r2SCAN+U predicts that tetragonal FeSnSbO6 (P4_2nm, no. 102) has a B_0 of 208 GPa. r2SCAN+rVV10 gives monoclinic C13H9N3O2 (P2_1, no. 4) a B_0 of 13 GPa. DFT (r2SCAN) predicts that cubic SrAu4Sb (F-43m, no. 216) has a B_0 of 95 GPa. DFT (r2SCAN) predicts that MgPd4Pt (Cmmm) has a B_0 of 171 GPa.